Calculated properties

- K<sub>3</sub>MoO<sub>5</sub> in I4/m: HSE06 calculated band-gap energy 3.3 eV
- PtV<sub>2</sub>Te<sub>3</sub> in R-3m: r2SCAN+rVV10 cell volume per atom 23 A^3/atom
- PmP2O6Br in P21: r2SCAN+rVV10 cell volume per atom 18 A^3/atom
- BaPbGa2O5 in Imma, no spin: r2SCAN+U cell volume per atom 13 A^3/atom